Ta3NbCo4Ge4 (P-43m), +1% uniaxial strain along [110], other dimensions held by HSE12 => wavenumber of the lowest-lying optical phonon at the Brillouin zone centre (negative if imaginary) 118.7 cm-1
Ti3Pt (Pm-3n) by LDA => wavenumber of the lowest-lying optical phonon at the Brillouin zone centre (negative if imaginary) 119.7 cm-1
tetragonal Hg2GeTe4 (#82), +2.25% shear strain between [001] and [100] by PBEsol => wavenumber of the lowest-lying optical phonon at the Brillouin zone centre (negative if imaginary) 33.77 cm-1
orthorhombic ZrGe2C3 (#44) by r2SCAN => wavenumber of the lowest-lying optical phonon at the Brillouin zone centre (negative if imaginary) 134.5 cm-1, directionally averaged lattice thermal conductivity κL at 300 K 51.28 W/(m·K), isotopically pure lattice thermal conductivity κ_pure at 300 K, averaged over x, y and z 71.06 W/(m·K)
β-mercury(II) sulfide (#216), -1% uniaxial strain along [001] by r2SCAN => wavenumber of the lowest-lying optical phonon at the Brillouin zone centre (negative if imaginary) 155.2 cm-1
Cs4BeP2 (R-3m) by HSE06 => wavenumber of the lowest-lying optical phonon at the Brillouin zone centre (negative if imaginary) 37.41 cm-1
BaMg2In2 (I4/mmm), on the lattice of BaMg2Au2 by HSE06 => wavenumber of the lowest-lying optical phonon at the Brillouin zone centre (negative if imaginary) 88.12 cm-1
monoclinic YLaRbKTe4 (#10), +1.6% biaxial strain in the (001) plane, other dimensions held by r2SCAN => wavenumber of the lowest-lying optical phonon at the Brillouin zone centre (negative if imaginary) 48.38 cm-1